compound & symmetry & system & functional & remark & result \\
\hline
ordered LaLuP$_{0.5}$Sb$_{0.5}$Bi & P2/m, no. 10 & - & HSE & - & formation energy -1.26 eV per atom \\
Mg$_{2}$ScSn & P4/mmm, no. 123 & - & WC+SOC & - & calculated band gap 0.00 eV \\
Sr2Ir3Ag & R-3m & - & GGA-PBEsol & - & density 12.34 g/cm³; mean distance to the nearest neighbour 2.869 Å; lattice constant a 5.400 Å; lattice constant c 13.75 Å; mean distance from the Ag site to its 6 nearest neighbours 2.771 Å \\
TaTiGe$_{2}$Si$_{2}$ & C2, no. 5 & with the lattice vectors of ZrTiGe$_{2}$Si$_{2}$ & r²SCAN & - & resistivity at 300 K 24.5 μΩ cm \\
SrAuZn$_{2}$Sn & I4mm, no. 107 & - & PET-MAD-S 1.6 (machine-learned potential) & - & volume 22.8 Å³ per atom \\
CSe$_{2}$ & Cmce, no. 64 & P = 4.5 GPa & rVV10 & without LO-TO splitting & highest zone-center phonon frequency 1228 cm⁻¹ \\
AgAuZnSiSe$_{4}$ & I$\bar{4}$, no. 82 & - & MS2 & - & calculated band gap 0.35 eV \\
InB$_{3}$Sb$_{4}$ & Cm, no. 8 & - & r2SCAN+rVV10 & doubtful: it includes the strain energy of another functional's geometry & formation energy 0.41 eV per atom \\
V$_{3}$Mo$_{3}$Sb$_{2}$ & R32, no. 155 & - & r2SCAN+SOC & - & formation energy -0.15 eV per atom \\
Zn2Cd4SeTe5 & P3m1 & +3% biaxial strain in the (0001) plane, other dimensions held & HSE & - & mean distance to the nearest neighbour 2.749 Å; shortest distance from Cd to its first shell of neighbours 2.779 Å; longest distance from Cd to its first shell of neighbours 2.870 Å \\
ordered Ta$_{1.5}$Nb$_{0.5}$MoC$_{3}$ & P3m1, no. 156 & - & r²SCAN & - & density 11.44 g/cm³; mean distance to the nearest neighbour 2.209 Å; lattice constant a 3.140 Å; lattice constant c 15.30 Å; mean distance from the Mo site to its 6 nearest neighbours 2.210 Å \\
Pt$_{2}$In & P$\bar{1}$, no. 2 & - & GGA-PBEsol & - & volume 16.4 Å³ per atom \\